HSE06 on r2SCAN geometries gives an O atom (bonded to 1 In and 2 Ga; 3.39 Å from the defect) at interstitial H (charge -1; as H on metal; nearest metals Ga at 1.6 Å, Zn at 2.5 Å, Zn at 2.8 Å, Ga at 3.1 Å and Ga at 3.2 Å) in amorphous InGaZnO4 (cooled at 270 K/ps) (remark: such values missed their lab check; a learned potential made the glass; usually not the lowest form at this charge) a quadrupole coupling C_Q of ¹⁷O of 5.05 MHz.